Computed values

With r²SCAN ΔSCF on r²SCAN+rVV10 geometries, we obtain for a Si atom (in C4H9Si; bonded to 4 C) of reacted SiMe4 (split into C4H9Si (on Si) and 3 × H (on N)) on bare β-Si3N4(0001) (coverage 0.67 per nm²) (remark: not checked against measurements; the surface is metastable, as it has a lower form; other products may be lower) a core-level Si 2p3/2 binding-energy shift (relative to Si bonded to 4 C in gaseous SiMe4) of 0.48 eV, an initial-state part of the Si 2p3/2 shift (relative to Si bonded to 4 C in gaseous SiMe4) of 1.85 eV and a final-state (screening) part of the Si 2p3/2 shift (relative to Si bonded to 4 C in gaseous SiMe4) of -1.37 eV.
Calculations on a Si atom (in C2H6ClSi; bonded to 2 C and Cl, and to O of the surface) of reacted SiMe2Cl2 (split into C2H6ClSi (on Hf and O) and Cl (on Hf)) on hydroxylated (-111) face of monoclinic-phase HfO₂ bearing 2.3 terminal and 2.3 bridging OH groups per square nanometer (surface concentration Γ = 0.76 nm⁻²) with HSE06 ΔSCF on r²SCAN+rVV10 geometries (remark: not checked against measurements; other products may be lower) yield a core-level Si 2p3/2 binding-energy shift (relative to Si bonded to 2 C and 2 Cl in gaseous SiMe2Cl2) of -1.42 eV.
With all-electron r²SCAN ΔSCF on r²SCAN+rVV10 geometries, we obtain for a Si atom (bonded to 3 H and N; one of 2 alike) of gaseous disilazane (isolated molecule) a Si 2p3/2 core-level shift with respect to Si bound to 4 H atoms in gaseous SiH₄ of -0.08 eV.
With r²SCAN ΔSCF on r²SCAN+rVV10 geometries, we obtain for a Si atom (in Cl3Si; bonded to 3 Cl, and to 2 Ru of the surface) of the adsorbed product of the step Si2Cl6 → SiCl3* + SiCl3* (SiCl3 = trichlorosilyl) on (0001) face of ruthenium with 25% of its hcp hollows filled by oxygen in a 2×2 superstructure (surface concentration Γ = 0.99 nm⁻²) (remark: not checked against measurements; the product may have lower forms) a work-function-corrected Si 2p3/2 BE shift (adsorbate-free surface Φ added) relative to Si bonded to 3 Cl and Si in gas-phase Si₂Cl₆ of -2.32 eV, an initial-state term of ΔE_B(Si 2p3/2) relative to Si bonded to 3 Cl and Si in gaseous Si₂Cl₆ (adsorbate-free work function φ added to the surface E_B) of 0.10 eV and a Si 2p3/2 binding-energy shift due to final-state screening (relative to Si with bonds to 3 Cl and Si in Si₂Cl₆ vapour, after adding the adsorbate-free surface's work function) of -2.42 eV.